Computed values

We ran DFT (PBEsol) on grain boundary diffusion of Hf along the Σ5 (210)[001] symmetric tilt grain boundary in fcc Rh (remark: the same calculation in r2SCAN missed its lab check; may depend on the cell's width) and found that its migration barrier of the pair of substitutional Hf and a vacancy on Rh sites (along [001]) is 2.15 eV and its migration barrier of the Hf interstitial or interstitialcy (along [1-20]) is 2.26 eV.